* Ti2Ag (I4/mmm, No. 139), at p = 1.5 GPa: DFT-PBEsol electronic density of states near the Fermi level (within about 0.2 eV) 0.724 states/eV per atom, mean carrier speed at the Fermi energy 3.268 10⁵ m/s
* fcc iron (Fm-3m, No. 225): DFT (LDA) (remark: not the ground state) electronic density of states near the Fermi level (within about 0.2 eV) 1.573 states/eV per atom, mean carrier speed at the Fermi energy 3.901 10⁵ m/s, largest local spin magnetic moment μ_spin 0.000 μB [expt.: ordered moment 0.7 μB (γ (fcc), for Fe, approximate, metastable γ-Fe at low temperature)]
* ZnPdAl2 (Fm-3m, No. 225): DFT-PBE electronic density of states near the Fermi level (within about 0.2 eV) 0.496 states/eV per atom, mean carrier speed at the Fermi energy 7.376 10⁵ m/s
* TiN (titanium mononitride): WC electronic density of states near the Fermi level (within about 0.2 eV) 0.421 states/eV per atom, mean carrier speed at the Fermi energy 7.084 10⁵ m/s